Ti4Si3Ge [Pmmm] by PET-MAD-S 1.6 (machine-learned potential) → volume 14.9 Å³ per atom
TaAsP [P4/mmm], 1/1 superlattice by PET-OMAD-S (machine-learned potential) → volume 15.2 Å³ per atom
ZrSnSSe3 [P3m1], 2/2 superlattice by DFT-LDA → volume 23.5 Å³ per atom
TiNbRe2 [C2/m] by r²SCAN → volume 15.6 Å³ per atom